## amorphous mixed oxide of indium, gallium and zinc in the atomic proportions 2:1:1, In atom (with a share of the trapped electrons; neighbours O at 2.12, 2.14, 2.16 and 2.45 Å; nearest metal Zn at 2.75 Å; 3.15 Å from the defect) at interstitial H (charge -1; as a hydroxyl; nearest metals Zn at 2.4 Å, Zn at 2.4 Å, Ga at 2.8 Å, In at 2.9 Å and Ga at 3.0 Å)
HSE06 on r2SCAN geometries results
remark: such values missed their lab check, which had only other elements; a learned potential made the glass; it may ionize in a larger cell; metals trap two of the electrons, and in HSE06 such forms are almost never as stable as charge +1; the sign means little, as η is near 1
C_Q(¹¹⁵In): -282 MHz
η (EFG): 0.99

## amorphous In-Ga-Zn oxide (In:Ga:Zn = 10:1:1), In atom (bonded to 5 O; 3.83 Å from the defect) at interstitial H (charge +1; as a hydroxyl; nearest metals In at 2.8 Å, In at 2.9 Å, In at 2.9 Å, In at 3.0 Å and In at 3.0 Å)
HSE06 on r2SCAN geometries results
remark: such values missed their lab check, which had only other elements; a learned potential made the glass; includes a lasting rearrangement of the glass
C_Q(¹¹⁵In): 273 MHz